an O vacancy near the interface of amorphous HfO2 on amorphous SiO2 (model 2), 1.0 Å into the amorphous HfO2 from interface 1, total charge 0, reaction: the O vacancy + H2 → 2 H on its cations by r2SCAN + transition-state theory with a kT/h prefactor (remark: one path at one site in one model; the H2 is bound to the site; not checked against measurements) → base-10 logarithm of the reverse rate constant (s⁻¹) including zero-point energy at 125 °C -3.8, base-10 logarithm of the reverse rate constant (s⁻¹) including zero-point energy at 400 °C 3.3
nickel silicide (NiSi) (No. 62), freestanding 1.28-nm-thick (100)-oriented thin film, 20-atomic-layer slab, Si-terminated on both sides, unrelaxed spacing of 0.87 Å to the subsurface Ni layer, ordered O adlayer (5.4 atoms/nm²) on the top surface, T = 300 K, transport along [010], projected onto atomic spheres by DFT-r2SCAN → relative contribution of atomic layer 18 from the top (nickel) to the ballistic conductance 10.3 %, relative contribution of atomic layer 19 from the top (nickel) to the ballistic conductance 12.8 %, relative contribution of atomic layer 20 from the top (silicon) to the ballistic conductance 3.3 %
non-crystalline In–Ga–Zn oxide with [In]:[Ga]:[Zn] = 1:3:2, Zn atom (bonded to 3 O and 1 H; to 4 O without the defect; 1.80 Å from the defect) at an O vacancy holding two H (charge +2; as one H on metal and a hydroxyl; the missing O was bonded to 1 Ga and 3 Zn; nearest metals Zn at 1.8 Å, Zn at 1.9 Å, Ga at 2.2 Å, Zn at 2.9 Å and Ga at 3.3 Å) by LAK on r2SCAN geometries (remark: such values missed their lab check; a learned potential made the glass) → ⁶⁷Zn quadrupolar coupling constant C_Q 13.0 MHz
N(CH3)2-precovered Mo(110) (4.5 N(CH3)2 per nm²) with adsorbed CH3CH(CH3)OH, 1.12 nm² surface supercell by optB88-vdW//rev-vdW-DF2 (remark: the same calculation in rev-vdW-DF2 missed its lab check on clean surfaces; it binds differently on the clean surface) → change in E_ads with respect to the pristine surface (positive = less strongly bound) 0.63 eV
α-cristobalite SiO2(101) with 4.9 NH2 per nm², etch step (*O)SiF3 + HF(g) → *OH + SiF4(g) (HF breaking the last Si-O back bond; once the site has reacted with 2 HF), 1.63 nm² cell by HSE06-D3(BJ)//r2SCAN+rVV10 (remark: not checked against measurements; the surface is metastable, as it has a lower form) → pre-reaction adsorption energy (negative = favorable) -0.71 eV, energy of reaction for infinitely separated reactants and products 0.25 eV, reaction energy ΔE at the most favourable site found (isolated reactants to isolated products) 0.01 eV, final-state energy relative to the separated reactants (products still adsorbed) -0.20 eV
Li-V codoped zincblende AlN with 8.33% and 8.33% of the cations replaced, respectively, zero pressure, one Al40Li4V4N48 SQS by DFT (LDA) (remark: not checked against measurements; a structure has almost no gap, so the k-mesh may be too coarse; an electronic state is unsure) → energy referenced to the wurtzite polymorph -7.7 meV per formula unit
non-crystalline In–Ga–Zn oxide with [In]:[Ga]:[Zn] = 2:1:3, O atom (bonded to 2 In and 2 Zn; 3.06 Å from the defect) at an O vacancy with one H 3.6 Å away (charge -1; as H on metal; the missing O was bonded to 1 In, 2 Ga and 1 Zn; the metals nearest to the vacant site are Ga at 1.3 Å, In at 1.7 Å, Zn at 2.7 Å, Ga at 3.1 Å and Zn at 3.3 Å) by DFT-r2SCAN (remark: not checked against measurements; a learned potential made the glass; metals trap two of the electrons, and in HSE06 such forms are almost never as stable as charge +1; without the cell's charged background, about 0.2 eV higher per unit of positive charge; with the core hole its sign may differ) → O 1s BE shift (initial state only) vs. mean O BE of the defect-free film -0.04 eV, initial-state O 1s core-level binding energy shift relative to the same atom in the defect-free structure -0.12 eV
amorphous indium-zinc oxide (1:5 In:Zn), Zn atom (bonded to 4 O; 2.88 Å from the defect) at interstitial H (charge -1; as a hydroxyl; nearest metals Zn at 2.4 Å, Zn at 2.5 Å, Zn at 2.7 Å, Zn at 2.8 Å and In at 2.8 Å) by LAK on r2SCAN geometries (remark: such values missed their lab check; a learned potential made the glass; it may ionize in a larger cell; metals trap two of the electrons, and in HSE06 such forms are almost never as stable as charge +1; includes a lasting rearrangement of the glass) → ⁶⁷Zn quadrupolar coupling constant C_Q 18.1 MHz
amorphous Si3N4 bearing 4.3 NH2 groups and 4.3 NH groups per square nanometer, O atom (in a molecule with no bond to the surface; bonded to H and C; donating an H bond to N) of intact adsorbed iPrOH, adsorption density 0.86 nm⁻² by r2SCAN on r2SCAN+rVV10 geometries (remark: one small patch, and a learned potential made the glass; the surface is metastable, as it has a lower form) → atoms-in-molecules (AIM) charge on O in the ground state -1.23 e, Bader charge on O in the core-hole state, including the charge of the hole -0.77 e, adsorbate Bader electron gain in the core-hole state (overstates charge transfer) 0.13
diamond cubic Si (No. 227), Cr_{i}-Ga_{Si} pair, charge 0, spin 5/2, about C3v symmetry, nucleus: Cr with 9 Si at 2.50 to 2.76 Å and 1 Ga at 2.51 Å, part of the defect and with the most spin by r2SCAN on HSE06 geometries (remark: not checked against measurements) → ⁵³Cr quadrupole coupling constant 2.63 MHz
clean (111) surface of iridium, band of the antisymmetric deformation of CH3 bonded to C (2 modes per cell) at the reacting site before the step Et* + H* → C2H6 (earlier: C2H6 dissociates at a bond to H), 1.0 nm² supercell by DFT-PBEsol (remark: not checked against measurements) → IR intensity per cell with the field normal to the surface 1.6 km/mol
wurtzite AlN, point defect Zn_{Al}, charge +1, spin 1, about Cs symmetry, nucleus: Al with 4 N at 1.87 to 1.93 Å, 1.93 Å from the atom with the most spin by PBEsol on HSE06 geometries → aluminum-27 nuclear quadrupole coupling eQV_zz/h 5.57 MHz, site spin magnetisation (Voronoi-cell integration) 0.004 electrons
ordered Hf0.5Zr0.5O2 (No. 2), point defect Co_{i}, alloy with ordered site occupancies by DFT-HSE06 (remark: a lower state may be missing; this method missed its lab check on levels) → 0–0 transition energy for hole capture starting from charge state +1 3.08 eV, relaxation energy for hole capture in charge state +1 1.36 eV, mean energy of the phonons coupled to hole capture by a centre of charge +1 63 meV, lower bound on the Huang–Rhys factor S for hole capture in charge state +1 21.6, classical activation barrier to radiationless hole capture at a centre of charge +1 0.54 eV, emission maximum assuming radiative hole capture by a center of charge +1 1.72 eV
a-SiO2 (1 OH per 6 Si, Si36O75H6 supercell), reaction Si-OH + H2S → Si-SH + H2O of one molecule with one Si-OH bond, reaction at Si in 4-fold O coordination, cleaving a representative 1.61 Å bond to O that links 1 H and 1 Si at an angle of 117° by r2SCAN+rVV10 (remark: the glass is a bond-switching model) → computed Eg(Γ) before the molecule arrives 6.12 eV, computed zone-center band gap of the supercell with the intact molecule next to the reaction site 4.22 eV, computed product-state energy gap of the cell at the Gamma point 4.73 eV
low-density amorphous InGaZnO4 (4.75 g/cm³), Ga atom (bonded to 4 O; 3.22 Å from the defect) at an O vacancy holding two H (charge 0; as two H on metals; the missing O was bonded to 2 In, 1 Ga and 1 Zn; nearest metals In at 2.0 Å, Ga at 2.3 Å, Zn at 2.6 Å, In at 2.6 Å and Zn at 3.5 Å) by HSE06 on r2SCAN geometries (remark: such values missed their lab check; a learned potential made the glass; includes a lasting rearrangement of the glass) → ⁷¹Ga quadrupolar coupling constant C_Q 20.7 MHz
Cl-covered Ta(110) at a coverage of 9.8 Cl atoms/nm², starting from the clean surface, removal of one surface atom as TaCl5(g), surface unit cell of 0.92 nm² by rev-vdW-DF2//r2SCAN+rVV10 (remark: not checked against measurements; an upper bound) → energy cost of removal at the easiest site found, with any ligands abstracted from the surface 7.60 eV